Simulation summary

Calculations on tetragonal Ba2TiSnO6 (space group P4/mmm) with GGA-PBE yield a stiffness matrix element C33 of 267.5 GPa and a stiffness matrix element C44 of 101.6 GPa.
With PET-OMAD-S (machine-learned potential), we obtain for tetragonal ZrTiO4 (zirconium titanate) (space group I-4m2) (+1.6% (001) biaxial strain) an E_strained − E_unstrained of 5.435 meV/atom and an average in-plane stress (tensile positive) of 4.301 GPa.
Calculations on Ag7CuNi4Sn4 (space group Pm) with GGA-PBE yield an electronic DOS in a window of about ±0.4 eV centered on the Fermi energy of 0.444 states/eV per atom.
With PBE+D3(BJ), we obtain for tetragonal MgHgCl4 (space group P-4m2) (at 1 GPa) a lattice constant a of 4.293 angstrom, a lattice constant c of 7.813 angstrom, a ρ of 4.228 g cm⁻³, a mean NN distance of 2.461 angstrom, a shortest Mg–neighbor distance in the first coordination shell of 2.393 angstrom and a distance from magnesium to the furthest atom in its first coordination sphere of 2.393 angstrom.